According to HSE06, MgCa2AsClI2 (Pm) (remark: without LO-TO splitting) has a top zone-centre optical mode of 335 cm⁻¹.

At the PBEsol level, AlZnTa2 (I4/mmm) (remark: without LO-TO splitting) shows a top zone-centre optical mode of 320 cm⁻¹.

According to optB88-vdW, MoMnTa8 (P-1) has a DOS within ~0.2 eV of EF of 0.923 states/eV per atom.

At the PBEsol level, InPt2Zr (Pmmm) shows a (ρλ)_ab of 14.20 10⁻¹⁶ Ω m² and a ρ0λ along c of 19.44 10⁻¹⁶ Ω m².